Computed values

Within PBEsol, ZnHg₂S₂Se in C2 is found to have an incompressibility of 34 GPa.
Within EAM (force field), WCu₇ in I4/mmm is found to have an incompressibility of 116 GPa.
Within r2SCAN, ordered Hg₀.₂₅Cd₀.₇₅S₀.₇₅Te₀.₂₅ in P3m1 is found to have an incompressibility of 53 GPa.
BeZn₆Te₇ in R3 was studied in PBEsol, where its incompressibility equals 52 GPa.
BaAuP in I4̄m2 was studied in PET-OMat-S (machine-learned potential), where its incompressibility equals 51 GPa.
fluorite-type PdH₂ was studied in PET-OMAD-S (machine-learned potential), where its incompressibility equals 180 GPa.
ordered Mg₀.₄Hg₀.₄Zn₀.₂Se in I4̄m2 was studied in PET-MAD-S 1.6 (machine-learned potential), where its incompressibility equals 49 GPa.
Within PBEsol, NbRu₂Li in Fm3̄m (at the lattice parameters of NbRu₂Zn) is found to have an incompressibility of 169 GPa.
Within SevenNet-0 (machine-learned potential), La₂SbSe in Fd3̄m is found to have an incompressibility of 59 GPa.
Within PET-OMAD-S (machine-learned potential), Li₃Zn in Fm3̄m is found to have an incompressibility of 25 GPa.
HfTi3Si2 in Fmm2 was studied in PET-OMat-S (machine-learned potential), where its incompressibility equals 137 GPa.
Within PET-OMat-S (machine-learned potential), NbMo₃ in Immm is found to have an incompressibility of 231 GPa.
Within PET-OMat-S (machine-learned potential), FeZnSn₂O₆ in R3 is found to have an incompressibility of 140 GPa.
Within r2SCAN, RuNiCu₃Al₅ in P4mm is found to have an incompressibility of 157 GPa.
Within PBEsol, TiIr₂Al₅ in I4/mmm is found to have an incompressibility of 148 GPa.
Nb₂RuAl₃ in P6₃/mmc was studied in PET-OMat-S (machine-learned potential), where its incompressibility equals 155 GPa.
Ga₂Al₅As₇ in R3m was studied in PET-OMat-S (machine-learned potential), where its incompressibility equals 65 GPa.
Within PET-OMAD-S (machine-learned potential), Sc2TiNbGe2 in P-4m2 is found to have an incompressibility of 97 GPa.
Within PBEsol, Sc₄As₂PSe in P4/mmm is found to have an incompressibility of 97 GPa.
LiVTe₂ in P6₃/mmc was studied in PBEsol, where its incompressibility equals 54 GPa.
Zr₃Se₂ in I4/mmm was studied in rVV10, where its incompressibility equals 63 GPa.
Rh₂AgCu₃ in P4/mmm was studied in PBEsol, where its incompressibility equals 185 GPa.
Ga₇N₂P₅ in I4̄m2 was studied in PET-OMat-S (machine-learned potential), where its incompressibility equals 90 GPa.
Within MACE-MPA-0 (machine-learned potential), Mn₂CoAuSb₂ in P4̄m2 is found to have an incompressibility of 100 GPa.
Within r2SCAN, Li7Cu in Cmmm (on the lattice of Ag7Cu) is found to have an incompressibility of 22 GPa.
Within PET-OMat-S (machine-learned potential), CuMgSe₂ in Cmc2₁ is found to have an incompressibility of 52 GPa.
Al2SnTe in I-42d was studied in SevenNet-0 (machine-learned potential), where its incompressibility equals 40 GPa.
Within HSE06, Sc₄PdAg₃ in P4/mmm is found to have an incompressibility of 90 GPa.
Within PBEsol, Ti2S in P63/mmc (on the lattice of Ti2Se) is found to have an incompressibility of 92 GPa.
Zn4O3Se in I-42m was studied in MACE-MPA-0 (machine-learned potential), where its incompressibility equals 103 GPa.
Ca₂PbCl₆ in P3̄1m was studied in PBEsol+D3(BJ), where its incompressibility equals 24 GPa.
Sc₄Sb₂PS in P4/mmm was studied in PET-OMAD-S (machine-learned potential), where its incompressibility equals 84 GPa.